Pd2Ag2Zn (I4/mmm) / PET-OMAD-S (machine-learned potential) / elastic constant C44 76.33 GPa / Poisson's ratio (Hill average) 0.340 / longitudinal speed of sound in a polycrystal 4.362 km/s / transverse speed of sound in a polycrystal 2.146 km/s / elastic Debye temperature 290.8 K
Magnéli phase Ti<sub>4</sub>O<sub>7</sub> / HISS / largest spin moment on one atom 0.711 μB
MoP(110) (I4<sub>1</sub>md), slab thickness = 6.8 Å / r2SCAN+SOC / work function 4.3 eV
scheelite HfGeO<sub>4</sub>, Co<sub>Ge</sub> defect, 1 out of 8 / r²SCAN / net spin moment of the cell 5 μB / largest spin moment on one atom 3.134 μB
VTi<sub>7</sub>C<sub>4</sub> (R3m) / optPBE-vdW / density of states within about 0.4 eV of the Fermi level 0.663 states/eV per atom
ordered K<sub>0.5</sub>Na<sub>0.5</sub>TaO<sub>3</sub> (P4/mmm) / SevenNet-0 (machine-learned potential) / shear modulus (Hill average) 107.1 GPa / Young's modulus (Hill average) 270.3 GPa / elastic constant C11 326.7 GPa / elastic constant C12 163.5 GPa / elastic constant C13 78.41 GPa / elastic constant C33 410.4 GPa
VSe<sub>2</sub> (Cmce), ultrathin sheet, thickness 1 layer / v2-sregTM / ionization energy 5.8 eV
Si<sub>2</sub>CSn (Fmm2) / PET-OMat-S (machine-learned potential) / volume 19 Å³/atom
NbTa<sub>11</sub>(010) (Cmmm), slab thickness = 7.0 Å / SevenNet-l3i5 (machine-learned potential) / surface energy 2.0 J/m2
IrCo<sub>5</sub>V<sub>5</sub>Ti (Cm) / r²SCAN / density of states within about 0.4 eV of the Fermi level 0.683 states/eV per atom / spin polarisation near the Fermi level 69.25 % / largest spin moment on one atom 1.549 μB / energy of mixing from Ti6Co5Ir and V6Co5Ir in the Immm structure 2.151 meV/atom
Rb2NaMnF6, (100) film, about 12 Å thick, with Br for the outermost F / r²SCAN / net magnetic moment 0.4 μB/atom
LaCa<sub>4</sub>Se<sub>5</sub>(100) (I4/mmm), slab thickness = 8.3 Å / GGA-PBEsol / surface energy 0.9 J/m2
CoAu5InSn (Pm) / HSE / net magnetic moment 0.2 μB/atom
AlRhIrMg (F-43m), neutral Ir<sub>Rh</sub> defect, relative to the pure elements, supercell of 32 atoms / r2SCAN-L (remark: doubtful: it includes the strain energy of another functional's geometry) / formation energy 0.2 eV
CoFe<sub>2</sub>(001) (Fmmm), slab thickness = 5.9 Å / LDA (remark: doubtful: it includes the strain energy of another functional's geometry) / surface energy 3.1 J/m2
RuVBaO<sub>6</sub> (P312) / GGA-PBEsol (remark: not the ground state) / shear modulus (Hill average) 36.14 GPa / Young's modulus (Hill average) 96.75 GPa / elastic constant C11 198.9 GPa / elastic constant C12 107.4 GPa / elastic constant C13 61.10 GPa / elastic constant C33 108.4 GPa
Al<sub>3</sub>Cu<sub>2</sub>Rh (P4/mmm), Si<sub>Al</sub> defect (next to 6 Al, 4 Cu and 4 Rh), 1 out of 12 / SevenNet-l3i5 (machine-learned potential) / substitution energy 0.8 eV
Cd5ZnS4Se2 (Pmm2), neutral S vacancy (site 2 of 3), 24-atom cell, from the pure elements / r2SCAN+D3(BJ) / formation energy 3.2 eV
ordered Mg<sub>0.25</sub>Cd<sub>1.75</sub>Si (P-43m) / SCAN / reflectance at 589 nm 56.71 % / extinction coefficient at 193 nm 1.989
ZnLi<sub>2</sub>GeO<sub>4</sub>(010) (Pmn2<sub>1</sub>), slab thickness = 11.0 Å / HISS / calculated smallest direct gap 6.111 eV
PdCoSi<sub>4</sub> (R-3m), neutral Vac<sub>Co</sub> defect, 24 atoms/cell / HSE / density of states within about 0.4 eV of the Fermi level 0.170 states/eV per atom
ordered In<sub>0.375</sub>Al<sub>0.625</sub>P<sub>0.125</sub>As<sub>0.875</sub> (R3m), neutral Al<sub>In</sub> defect (site 1 of 3), 48 atoms/cell / HSE / calculated widest gap near the Fermi level 1.554 eV / calculated gap between filled and empty levels 1.554 eV
YAgW2O8 (C2/m), neutral O vacancy (site 4 of 5), 24-atom cell / r²SCAN / net spin moment of the cell 2 μB / largest spin moment on one atom 0.596 μB
EuIn4 (C2/m), (100) surface, 11.1 Å film / HSE (remark: doubtful: it includes the strain energy of another functional's geometry) / surface energy 0.6 J/m2